First-principles data

tetragonal indium monotelluride (-2.25% [110] uniaxial strain) was studied in PBE (remark: without LO-TO splitting), where its top optical phonon equals 177 cm-1.